{"compound": "triclinic MnRuSc10", "space_group": "P-1", "method": "GGA-PBEsol", "calculated band gap E_g [eV]": 0.00}
{"compound": "tetragonal BiInOS2", "space_group": "P4/nmm", "method": "HSE06+D3(BJ)", "calculated band gap E_g [eV]": 1.75}
{"compound": "Au2ZnIn3", "space_group": "Pn-3m", "system": "on the lattice of Au2Al3Zn", "method": "HSE12s", "calculated band gap E_g [eV]": 0.00}
{"compound": "tetragonal GeO4Zr", "space_group": "I4_1/a", "system": "-1.5% (001) biaxial strain", "method": "GLLB-SC", "calculated band gap E_g [eV]": 7.01}